Calculated properties

We ran r2SCAN+rVV10 on an individual Sb atom on the (111) surface of Ag and found that its shortest adatom–Ag bond length at the global-minimum site is 2.69 Å, its vertical adatom height in the most favourable adsorption site, referenced to the clean surface's outermost atom is 2.04 Å, its Bader charge q in the most favorable site is 0.04 e, its abs(μ$_{spin}$) on the adatom (Hirshfeld, lowest site) is 0.00 Bohr magnetons and its energy in the hcp hollow less that in the fcc hollow is 0.052 eV.
We ran GGA-PBEsol on a single W adatom on one pseudomorphic layer of Ag grown on Pt(111) (remark: the added element's arrangement is assumed) and found that its nearest-neighbor Ag distance at the saddle point of the minimum-barrier hop is 2.62 Å, its transition-state height above the clean surface's topmost atom, for the lowest-barrier hop is 2.07 Å, its Bader charge at the transition state of the lowest-barrier hop is 0.38 e and its size of the adatom's Hirshfeld spin moment at the activated state of the easiest hop is 3.82 Bohr magnetons.